| Compound | Space group | Case | Functional | Remark | Result |
|---|---|---|---|---|---|
| low-density amorphous structure of InGaZnO4 at 5.53 grams per cubic centimetre | - | O atom (bonded to 3 In; to 4 In without the defect; 3.21 Å from the defect) at an O vacancy (charge 0; the missing O was bonded to 2 In and 2 Zn; nearest metals In at 1.6 Å, In at 1.9 Å, Zn at 2.4 Å, Zn at 3.1 Å and Ga at 3.6 Å) | HSE06 on r2SCAN geometries | such values missed their lab check; a learned potential made the glass | C_Q(¹⁷O) 2.97 MHz |
| aqueous conversion of C7H5NO4 (singlet, protonated at carboxyl O ×2) to C7H5NO4 (singlet, protonated at carboxyl O and ring N) | - | ligand, in any protonation state: dipicolinate | LC-ωPBE-D3(BJ)/SMD//B3LYP-D4 with no outer waters | not checked against measurements | standard Gibbs free energy change at 25 °C 10.7 kJ/mol |
| one Pt atom on a free-standing octahedral (1T) PtSe2 monolayer missing one Se atom from the upper face and a nearest Se atom from the lower face | - | - | RPBE on r2SCAN+rVV10 geometries | the same calculation in r2SCAN+rVV10 missed its lab check | binding energy at the global-minimum site with respect to the free atom, positive if bound 4.64 eV; penetration transition-state energy vs. free atom -2.86 eV; ΔE_min (ref. adatom on pristine sheet) -2.06 eV; energy relative to an adatom on the pristine sheet at the transition state for passing through -0.28 eV |
| W(110) (clean surface) | - | reaction OctSH → C8H17S* + H* (OctSH = 1-octanethiol), 1.48 nm² periodic slab model | rev-vdW-DF2//r2SCAN+rVV10 | r2SCAN+rVV10 missed its lab check on barriers; crowded by its periodic images | ΔE‡ (from the adsorbed state) 0.33 eV; E_TS relative to the separated reactants -1.93 eV |
| bare Cu(111) slab | - | adsorbed product of the step EtSH → SEt* + H* (EtSH dissociates at a bond to H), adsorbed at an areal density of 1.14/nm² | r2SCAN on r2SCAN+rVV10 geometries | the product may have lower forms | Φ_(surface+adsorbate) 4.31 eV |
| CaNi2Ge2 | #139 | single-crystalline, specularity parameter p = 0, average over crystal orientations | PBEsol + a Boltzmann size-effect model | not checked against measurements; its bulk resistivity comes from a calculation that missed its lab check | ρ(295 K) of a square wire, w = h = 5 nm 36.7 uOhm cm; ρ(295 K) of a square wire, w = h = 10 nm 26.8 uOhm cm; ρ(295 K) of a square wire, w = h = 20 nm 22.0 uOhm cm; ρ(295 K) of a square wire, w = h = 50 nm 19.2 uOhm cm |
| diamond cubic Si | Fd-3m | C on Si's site, neutral, 1e20 defects/cm³ | HSE06 (partly with r2SCAN force constants) + T-matrix and Boltzmann transport | the same calculation in r2SCAN missed its lab check | loss of lattice thermal conductivity (LTC) at room temperature 27 %; Δ(1/κ) at room temperature 2.2 m K/kW |
| α-quartz SiO2 | #154 | C–Cu defect pair (C_Si–Cu_i), charge +2, spin 1/2, about C1 symmetry, nucleus: O with 2 Si at 1.67 to 1.68 Å and 1 Cu at 1.94 Å, 1.94 Å from the atom with the most spin | DFT-HSE06 | - | isotropic hyperfine parameter a for ¹⁷O -16.9 MHz; axial component of the ¹⁷O hyperfine tensor, (A∥ − A_iso)/2 -4.81 MHz; oxygen-17 quadrupole coupling constant (QCC) 5.10 MHz; asymmetry parameter η 0.60; spin density integrated over the atom's Voronoi cell 0.021 electrons; integrated s spin density inside the atomic PAW sphere 0.002 electrons |